{"compound": "PbAl₂S₄", "space_group": "Cccm, orthorhombic", "system": "cadmium-on-aluminum substitution (CdAl), 1 in every 8 substituted", "method": "GGA-PBEsol", "computed width of the largest electronic gap close to E_F [eV]": 2.462, "computed energy gap between occupied and unoccupied states [eV]": 0.000}
{"compound": "MnBi₂S₂Te₂", "space_group": "R3m, rhombohedral", "system": "atomically thin sheet, thickness of 2 layers", "method": "LDA", "largest atomic spin magnetic moment [μB]": 4.606}
{"compound": "TiAl₃", "space_group": "C2/m, monoclinic", "system": "neutral titanium on the aluminum site (TiAl) (next to 7 Al and 5 Ti), 24-atom host supercell", "method": "r²SCAN", "density of states N(E) averaged over approximately E_F ± 0.4 eV [states/eV per atom]": 0.623}
{"compound": "ZnO", "system": "(110) slab, about 9 Å thick, with nickel in place of the outermost zinc", "method": "GGA-PBEsol", "net magnetization [μ_B/atom]": 0.33}
{"compound": "Li2SO", "space_group": "P63mc", "method": "GGA-PBEsol", "frequency of the highest optical mode at Γ in the computed cell [cm⁻¹]": 654.6}
{"compound": "Ta₂Nb₃WC₆", "space_group": "C2/m, monoclinic", "system": "(1 0 0) surface plane, 14.1 Å slab", "method": "r²SCAN", "work function φ [eV]": 3.99}
{"compound": "LiSrSbS₃", "space_group": "P2₁/c, monoclinic", "system": "(0 1 0) surface plane, 12.4 Å slab", "method": "GGA-PBE", "surface energy [J m-2]": 0.61}
{"compound": "In₂Ga₂As₃Sb", "space_group": "R3m, rhombohedral", "system": "(11-20) surface plane, 4.2 Å slab", "method": "r²SCAN", "ionisation energy [eV]": 5.29}
{"compound": "NbAsP", "space_group": "C2/m", "system": "(100) surface, 11.9 Å film", "method": "GGA-PBEsol", "surface energy [J m-2]": 2.36}
{"compound": "Li₂SnF₆", "space_group": "P-31m, trigonal", "system": "(10-10) surface plane, 17.5 Å slab", "method": "PET-MAD-S 1.6 (machine-learned potential)", "surface energy [J m-2]": 0.38}
{"compound": "TiNiSi₂", "space_group": "P4/mmm, tetragonal", "system": "iron-on-nickel substitution (FeNi), 1 in every 8 substituted", "method": "GGA-PBE", "density of states N(E) averaged over approximately E_F ± 0.4 eV [states/eV per atom]": 0.546, "spin polarization around the Fermi energy [%]": -1.04, "net magnetic moment of the simulation cell (spin only) [μB]": 1.024, "largest atomic spin magnetic moment [μB]": 1.027}
{"compound": "GaAlNP", "space_group": "R3m, rhombohedral", "system": "(11-20) surface plane, 10.3 Å slab", "method": "r²SCAN", "surface energy [J m-2]": 0.33}